DFT results

Task: estimate the LAK on r2SCAN geometries result for a Ga atom (bonded to 4 O; 2.91 Å from the defect) at interstitial H (charge -1; as a hydroxyl; nearest metals Ga at 2.4 Å, In at 2.6 Å, Ga at 2.6 Å, Ga at 2.9 Å and In at 3.2 Å) in amorphous In-Ga oxide (In:Ga = 1:5) (remark: such values missed their lab check; a learned potential made the glass; metals trap two of the electrons, and in HSE06 such forms are almost never as stable as charge +1; includes a lasting rearrangement of the glass).
Answer: ⁷¹Ga quadrupole coupling C_Q (eQV_zz/h) 12.1 MHz

Q: What does LAK on r2SCAN geometries give for a Ga atom (bonded to 4 O; 3.43 Å from the defect) at an O vacancy (charge 0; the missing O was bonded to 3 Ga; nearest metals Ga at 1.5 Å, Ga at 1.6 Å, Ga at 2.4 Å, In at 3.4 Å and Ga at 3.4 Å) in amorphous In-Ga-O with In:Ga = 1:1 (remark: such values missed their lab check; a learned potential made the glass)?
A: The ⁷¹Ga quadrupole coupling C_Q (eQV_zz/h) is 14.8 MHz.

Task: estimate the HSE06 on r2SCAN geometries result for a Ga atom (bonded to 4 O; 3.41 Å from the defect) at an O vacancy holding two H (charge 0; as two H on metals; the missing O was bonded to 2 Ga and 1 Zn; nearest metals Ga at 1.8 Å, Ga at 1.9 Å, Zn at 2.4 Å, Zn at 2.6 Å and Ga at 3.4 Å) in amorphous Ga-Zn-O with Ga:Zn = 1:1 (remark: such values missed their lab check; a learned potential made the glass; includes a lasting rearrangement of the glass).
Answer: ⁷¹Ga quadrupole coupling C_Q (eQV_zz/h) 24.1 MHz

Q: What does r2SCAN meta-GGA give for a Ga atom (neighbours O at 1.85, 1.86, 1.89 and 1.92 Å; nearest metal Ga at 2.80 Å; 3.62 Å from the defect) at interstitial H (charge +1; as a hydroxyl; nearest metals Ga at 2.3 Å, Ga at 2.3 Å, Ga at 2.5 Å, Ga at 2.5 Å and Ga at 3.1 Å) in amorphous Ga2O3 (a-Ga2O3) (remark: such values missed their lab check; a learned potential made the glass)?
A: The ⁷¹Ga quadrupole coupling C_Q (eQV_zz/h) is -22.0 MHz and the quadrupole asymmetry parameter η is 0.14.

Q: What does r2SCAN meta-GGA give for a Ga atom (bonded to 3 O and 1 H; to 4 O without the defect; 1.65 Å from the defect) at an O vacancy holding one H (charge +1; as H on metal; the missing O was bonded to 3 Ga and 1 Zn; nearest metals Ga at 1.7 Å, Ga at 2.1 Å, Ga at 2.3 Å, Zn at 2.8 Å and Ga at 3.5 Å) in amorphous Ga-Zn-O with Ga:Zn = 5:1 (remark: such values missed their lab check; a learned potential made the glass; the sign means little, as η is near 1)?
A: The ⁷¹Ga quadrupole coupling C_Q (eQV_zz/h) is 36.8 MHz and the quadrupole asymmetry parameter η is 0.92.

Task: estimate the LAK on r2SCAN geometries result for a Ga atom (bonded to 4 O; to 5 O without the defect; 2.40 Å from the defect) at an O vacancy (charge +2; the missing O was bonded to 3 In and 1 Ga; nearest metals In at 2.0 Å, In at 2.2 Å, Ga at 2.4 Å, In at 2.8 Å and Zn at 3.6 Å) in amorphous InGaZnO4 with a low mass density of 4.75 g cm⁻³ (remark: such values missed their lab check; a learned potential made the glass; includes a lasting rearrangement of the glass).
Answer: ⁷¹Ga quadrupole coupling C_Q (eQV_zz/h) 9.8 MHz

Task: estimate the LAK on r2SCAN geometries result for a Ga atom (bonded to 4 O at 1.79 to 1.95 Å) in amorphous In-Ga-Zn oxide (In:Ga:Zn = 1:4:1) (defect-free, quenched sample 7) (remark: such values missed their lab check; a learned potential made the glass).
Answer: ⁷¹Ga quadrupole coupling C_Q (eQV_zz/h) 25.4 MHz

Q: What does HSE06 on r2SCAN geometries give for a Ga atom (bonded to 5 O; 3.36 Å from the defect) at interstitial H (charge -1; as H on metal; nearest metals Ga at 1.6 Å, Ga at 2.2 Å, Ga at 2.6 Å, In at 2.8 Å and Ga at 3.1 Å) in amorphous In-Ga-O with In:Ga = 1:2 (remark: such values missed their lab check; a learned potential made the glass; usually not the lowest form at this charge)?
A: The ⁷¹Ga quadrupole coupling C_Q (eQV_zz/h) is 21.5 MHz.

Q: What does r2SCAN meta-GGA give for a Ga atom (bonded to 4 O; to 5 O without the defect; 3.90 Å from the defect) at interstitial H (charge -1; as a hydroxyl; nearest metals Ga at 2.4 Å, Ga at 2.4 Å, Ga at 2.7 Å, Zn at 2.8 Å and Ga at 3.1 Å) in amorphous Ga-Zn-O with Ga:Zn = 2:1 (remark: such values missed their lab check; a learned potential made the glass; metals trap two of the electrons; includes a lasting rearrangement of the glass; the sign means little, as η is near 1)?
A: The ⁷¹Ga quadrupole coupling C_Q (eQV_zz/h) is 10.8 MHz and the quadrupole asymmetry parameter η is 0.98.

Task: estimate the LAK on r2SCAN geometries result for a Ga atom (bonded to 4 O at 1.77 to 1.87 Å) in a-InGaZnO (In:Ga:Zn = 2:3:1) (quenched sample no. 7, free of defects) (remark: such values missed their lab check; a learned potential made the glass).
Answer: ⁷¹Ga quadrupole coupling C_Q (eQV_zz/h) 20.7 MHz

Q: What does LAK on r2SCAN geometries give for a Ga atom (bonded to 4 O at 1.81 to 1.91 Å) in a-InGaZnO (In:Ga:Zn = 1:2:1) (quenched sample no. 6, free of defects) (remark: such values missed their lab check; a learned potential made the glass)?
A: The ⁷¹Ga quadrupole coupling C_Q (eQV_zz/h) is 18.4 MHz.

Task: estimate the HSE06 on r2SCAN geometries result for a Ga atom (bonded to 4 O; 2.97 Å from the defect) at an O vacancy holding two H (charge 0; as two H on metals; the missing O was bonded to 4 In; nearest metals In at 2.2 Å, In at 2.2 Å, In at 2.3 Å, In at 2.4 Å and Ga at 3.7 Å) in amorphous In-Ga-O with In:Ga = 2:1 (remark: such values missed their lab check; a learned potential made the glass).
Answer: ⁷¹Ga quadrupole coupling C_Q (eQV_zz/h) 14.6 MHz